[DFT-r2SCAN] MnTi3N3 in P4/nmm: formation energy per atom = -1.63 eV/atom
[DFT-r2SCAN] tantalum tungsten cobalt boride TaWCo4B2 in Amm2: theoretical density = 12.31 g cm⁻³, decomposition energy (negative if stable) = 67 meV per atom, crystal binding energy relative to isolated atoms = 6.20 eV/atom, DOS at EF = 0.21 per eV per atom
[DFT-r2SCAN] Ta2ON2 in Ibca: volume = 11.7 Å^3/atom
[DFT-r2SCAN] ordered Mg0.6Cd0.4O in R-3m: formation energy per atom = -2.21 eV/atom
[DFT-r2SCAN] SrCaSc2O5 in P21: formation energy per atom = -3.49 eV/atom
[r2SCAN+U] CuFeNbO6 in P21: theoretical density = 4.94 g cm⁻³, decomposition energy (negative if stable) = 61 meV per atom, DOS at EF = 0.19 per eV per atom
[DFT-r2SCAN] yttrium manganese oxide YMn3O5 in P63/mmc: volume = 12.8 Å^3/atom
[r2SCAN+U+rVV10] molybdenum fluoride MoF4 in R-3: theoretical density = 3.59 g cm⁻³, decomposition energy (negative if stable) = 58 meV per atom
[r2SCAN+rVV10] yttrium gold phosphide YAu3P2 in P-3m1: formation energy per atom = -0.46 eV/atom
[r2SCAN+rVV10] Bi2IrVTe6 in Pm: formation energy per atom = -0.21 eV/atom
[DFT-r2SCAN] copper indium silicide CuIn3Si2 in Pbcm: magnetization M = 0.00 μ_B/atom
[r2SCAN+U] manganese iron tungsten oxide Mn2FeWO6 in P1: volume = 11.4 Å^3/atom
[PBEsol+DMFT at 600 K with a fixed double counting] intermetallic Nb4Mn6BeZn in P-3m1, double counting: fixed, bands: pbesol, kelvin: 600: magnetic-ion contribution to the states at the poorer edge of the DMFT gap (0 if there is no gap or a wide band sets it) = 0.00 %
[r2SCAN+D4] Bi2Po2S in R-3m: formation energy per atom = -0.27 eV/atom
[DFT-r2SCAN] sodium osmium fluoride Na2OsF7 in P-1: theoretical bandgap energy = 1.22 eV
[r2SCAN+rVV10] yttrium ruthenium phosphide YRu3P4 in P21/m (remark: the magnetic order is undecided): magnetization M = 0.02 μ_B/atom
[r2SCAN+U] ThVO3 in Pnma: shear modulus G = 73 GPa, E = 191 GPa
[DFT-HSE06] sodium lithium magnesium sulfide NaLiMg3S4 in P3m1: theoretical smallest direct band-gap energy Eg,dir = 3.94 eV
[r2SCAN+rVV10] scandium indium telluride ScInTe2 in R-3m: magnetization M = 0.00 μ_B/atom
[r2SCAN+U] NiAl3O4(OH)4 in P-1: shear modulus G = 101 GPa, E = 246 GPa
[r2SCAN+rVV10] lithium calcium copper telluride Li3CaCuTe3 in R3m: volume = 23.7 Å^3/atom
[r2SCAN+rVV10] FeInIrS5 in Cc: formation energy per atom = -0.46 eV/atom
[r2SCAN+U] jacobsite (MnFe2O4), (100) facet (remark: may be polar): surface energy σ = 1.49 J/m2
[DFT-r2SCAN] Ta2NiC2 in I4/mmm, (110) surface, no spin: surface energy σ = 1.95 J/m2
[r2SCAN+U] BaNiTiO4 in P1: theoretical density = 6.00 g cm⁻³, decomposition energy (negative if stable) = 39 meV per atom
[DFT-r2SCAN] Li6Mn2ON2S(30-2) slab in Pc: surface energy σ = 0.79 J/m2
[optB86b-vdW] intermetallic Mg2Ti in P-3m1: formation energy per atom = 0.17 eV/atom
[DFT-r2SCAN] intermetallic Fe6NiIr3 in R3m: volume = 12.9 Å^3/atom
[DFT-r2SCAN] Sc2W4C3 in C2/m, no spin: volume = 13.3 Å^3/atom
[DFT-r2SCAN] intermetallic ScRuSn2 in P-3m1: volume = 20.6 Å^3/atom
[DFT-r2SCAN] manganese silver germanide Mn5AgGe4 in Pbcm: formation energy per atom = -0.08 eV/atom
[r2SCAN+U] barium nickel oxide Ba3Ni2O5 in Pmma: formation energy per atom = -2.14 eV/atom